Calculated properties

With r²SCAN+rVV10, we obtain for the reaction O-Ni(C5H5)* + H2 → O-NiH* + CpH (co-reactant's ligand exchange; following O-H* + NiCp2 → O-Ni(C5H5)* + CpH; the grafted Ni is bonded to one O of the surface) on hydroxylated α-cristobalite SiO$_{2}$(101) with 4.9 single silanols per nm² (1.63 nm² cell) a ZPE shift of the forward reaction barrier, from the adsorbed state of 0.07 eV, a ΔE$_{ZPE}$ of the TS with respect to the separated reactants of 0.13 eV, a ZPE(adsorbed state before reaction) − ZPE(separated reactants) of 0.06 eV and a ZPE contribution to the overall reaction energy, with reactants and products both at infinite separation of 0.13 eV.
With r²SCAN+rVV10, we obtain for the etch step (*Si)3Si• + IF5(g) → (*Si)3SiF + IF4(g) (the dangling bond taking F from IF5) on hydrogen-terminated silicon (111) with one Si-H bond per top-layer atom (1.15 nm² cell) a zero-point energy term ΔZPE in the reaction barrier from the adsorbed state of -0.03 eV, a ΔE$_{ZPE}$ of the transition state vs. separated reactants of -0.05 eV, a ΔE$_{ZPE}$ of adsorption into the pre-reaction state of -0.03 eV and a zero-point vibrational energy (ZPVE) correction to the reaction energy, with reactants and products at infinite separation of -0.04 eV.
Calculations on the etch step (*Ge)SiI3 + HCl(g) → *GeH + SiI3Cl(g) (HCl breaking the last Si-Ge back bond) on hydrogen-terminated germanium (111) with one Ge-H bond per top-layer atom (1.25 nm² cell) with r²SCAN+rVV10 yield a zero-point energy term ΔZPE in the reaction barrier from the adsorbed state of -0.08 eV, a ΔE$_{ZPE}$ of the transition state vs. separated reactants of -0.05 eV, a ΔE$_{ZPE}$ of adsorption into the pre-reaction state of 0.03 eV and a zero-point vibrational energy (ZPVE) correction to the reaction energy, with reactants and products at infinite separation of 0.04 eV.
With r²SCAN+rVV10, we obtain for the etch step (*N)SiF3 + H2O(g) → *NH + SiF3(OH)(g) (H2O breaking the last Si-N back bond; once the site has reacted with 2 HF; the site also has a dative bond to *NH2) on β-Si$_{3}$N$_{4}$(10$\bar{1}$0) with 4.5 × 10¹⁴ NH$_{2}$/cm² and 4.5 × 10¹⁴ NH/cm² (1.32 nm² cell) a zero-point energy term ΔZPE in the reaction barrier from the adsorbed state of -0.04 eV, a ΔE$_{ZPE}$ of the transition state vs. separated reactants of 0.04 eV, a ΔE$_{ZPE}$ of adsorption into the pre-reaction state of 0.08 eV and a zero-point vibrational energy (ZPVE) correction to the reaction energy, with reactants and products at infinite separation of 0.01 eV.